With CCSD(T)//ωB97X-D3(BJ), we obtain for gaseous InH(OMe) (name: hydrido(methoxo)indium) (remark: not checked against measurements) a vertical ionisation energy (VIE) of 7.85 eV, an adiabatic ionization potential of 6.97 eV, an electron affinity at the fixed neutral geometry of 1.41 eV, an adiabatic electron affinity of 1.88 eV and an anion vertical electron detachment energy (VEDE) of 2.18 eV.
Calculations on gaseous AlCl(NEtMe) (name: chloro(ethylmethylamido)aluminium) with PBE0-D3(BJ)//ωB97X-D3(BJ) (remark: not checked against measurements) yield a vertical ionisation energy (VIE) of 7.91 eV, an adiabatic IP (cation undergoes rearrangement) of 6.63 eV, an electron affinity at the fixed neutral geometry of 1.05 eV, an adiabatic electron affinity of 1.64 eV and an anion vertical electron detachment energy (VEDE) of 2.10 eV.
With CCSD(T)//ωB97X-D3(BJ), we obtain for gaseous SnH3Ph (name: trihydrido(phenyl)tin) (remark: not checked against measurements) a vertical ionisation energy (VIE) of 9.28 eV and an adiabatic ionization potential of 8.96 eV.
Calculations on gaseous FNO (name: nitrosyl fluoride) with CCSD(T)//ωB97X-D3(BJ) (remark: not checked against measurements) yield a vertical ionisation energy (VIE) of 13.02 eV, an adiabatic ionization energy (cation is a weakly bound complex of fragments) of 11.68 eV, an electron affinity at the fixed neutral geometry of 0.14 eV, an AEA (highly stretched anion) of 1.19 eV and a vertical detachment energy (VDE) of the highly stretched anion of 2.06 eV.
With r2SCAN-D4//ωB97X-D3(BJ), we obtain for gaseous Ni(EtCp)2 (name: bis(ethylcyclopentadienyl)nickel) a vertical ionisation energy (VIE) of 6.10 eV and an adiabatic ionization potential of 5.76 eV.
With PBE0-D3(BJ)//ωB97X-D3(BJ), we obtain for gaseous InMe(NH3) (name: ammine(methyl)indium) (remark: not checked against measurements) a vertical ionisation energy (VIE) of 6.71 eV and an adiabatic ionization potential of 6.47 eV.
Calculations on gaseous SiEt2 (name: diethylsilicon) with B2GP-PLYP-D3(BJ)//ωB97X-D3(BJ) (remark: not checked against measurements) yield a vertical ionisation energy (VIE) of 7.89 eV, an adiabatic ionization potential of 7.46 eV, an electron affinity at the fixed neutral geometry of 0.38 eV and an anion vertical electron detachment energy (VEDE) of 0.57 eV.
With ωB97M-V//ωB97X-D3(BJ), we obtain for gaseous ZrF3 (name: zirconium trifluoride) a vertical ionisation energy (VIE) of 8.15 eV.
With ωB97M-V//ωB97X-D3(BJ), we obtain for gaseous GeH2(C2H4) (name: (ethylene)dihydridogermanium) (remark: not checked against measurements) a vertical ionisation energy (VIE) of 8.30 eV, an adiabatic ionization potential of 7.80 eV, an adiabatic electron affinity (anion optimises to a rearranged structure) of 0.41 eV and a VDE of the rearranged anion of 1.30 eV.
With B2GP-PLYP-D3(BJ)//ωB97X-D3(BJ), we obtain for gaseous SrMe (name: methylstrontium) (remark: not checked against measurements) a vertical ionisation energy (VIE) of 5.17 eV, an adiabatic ionization potential of 5.16 eV, an electron affinity at the fixed neutral geometry of 0.80 eV, an adiabatic electron affinity of 0.84 eV and an anion vertical electron detachment energy (VEDE) of 0.83 eV.
Calculations on gaseous ReO3(OH) (name: hydroxotrioxorhenium) with ωB97M-V//ωB97X-D3(BJ) (remark: not checked against measurements) yield a vertical ionisation energy (VIE) of 12.05 eV, an adiabatic ionization potential of 11.60 eV and an adiabatic electron affinity of 1.72 eV.
With ωB97M-V//ωB97X-D3(BJ), we obtain for gaseous SiH3(OAc) (name: (acetato)silane) (remark: not checked against measurements) a vertical ionisation energy (VIE) of 10.67 eV and an adiabatic ionization energy (cation is a weakly bound complex of fragments) of 9.86 eV.